| compound | symmetry | case | method | DOS within ~0.2 eV of E_F [states/eV per atom] | spin polarization near the Fermi level [%] | maximum spin magnetic moment on a single atom [Bohr magnetons] | elastic strain energy [meV/atom] | shear stress [GPa] |
|---|---|---|---|---|---|---|---|---|
| Mn2NiGaN | P4/mmm | +1.8% shear strain between [001] and [100] | LDA | 0.586 | -5.07 | 1.393 | 0.806 | 1.326 |